formula; case; theory; remark; shift of the electron barrier (doped less clean) [eV]
CoSi2(110)/Si(110) interface with Al substituted for Si; 1.59×10¹⁴ per cm²; r2SCAN; "an idealized interface; this method failed its lab check"; 0.02
Mg in place of Ga at the interface of Pt(110) on β-Ga2O3(100); 0.94×10¹⁴ per cm²; r2SCAN; "an idealized interface; this method failed its lab check on Si and Ge"; 0.29
substitutional In on the Ga site at the As-terminated ErAs(001)/GaAs(001) interface; 0.78×10¹⁴ per cm²; r2SCAN; "the Fermi level reaches a band edge; an idealized interface; this method failed its lab check on Si and Ge"; 0.00
Pd in place of Co at the interface of CoSi2(111) on Si(111), type B; 0.65×10¹⁴ per cm²; r2SCAN; "an idealized interface; this method failed its lab check"; -0.04
As substituting for Si at the CoSi2(001)/Si(001) interface with a half monolayer of Co; 1.69×10¹⁴ per cm²; HSE06; "a nearly equal site gives another shift; an idealized interface; the same calculation in r2SCAN failed its lab check"; -0.31
Pt_Co at the 7-fold CoSi2(001)/Si(001) interface; 1.69×10¹⁴ per cm²; HSE06; "an idealized interface; the same calculation in r2SCAN failed its lab check"; -0.06
Se_(Ge,Si) at the CoSi2(001)/Si0.5Ge0.5(001) interface; 1.62×10¹⁴ per cm²; HSE06; "a lone dopant may differ; an idealized interface; the same calculation in r2SCAN failed its lab check"; 0.05
chlorine at an interfacial interstitial position in the TiSi(010)/Si(110) contact; 1.59×10¹⁴ per cm²; HSE06; "another sort of site lies lower; this method puts another site lower; a lone dopant may differ; an idealized interface; the same calculation in r2SCAN failed its lab check"; 0.13
substitutional Ga on the Si site at the C54-TiSi2(010)/Si(001) interface; 1.35×10¹⁴ per cm²; r2SCAN; "an idealized interface; this method failed its lab check"; 0.03
silver contact on GaAs, Ag(110)/GaAs(110), with sulfur on the arsenic site at the interface; 0.73×10¹⁴ per cm²; r2SCAN; "an idealized interface; this method failed its lab check on Si and Ge"; -0.03
As in place of Si at the interface of IrSi(001) on Si(111); 1.3×10¹⁴ per cm²; r2SCAN; "an idealized interface; this method failed its lab check"; -0.49
Ge substituting for Si at the Ti5Si3(0001)/Si(111) interface; 0.65×10¹⁴ per cm²; r2SCAN; "another sort of site lies lower; an idealized interface; this method failed its lab check"; -0.01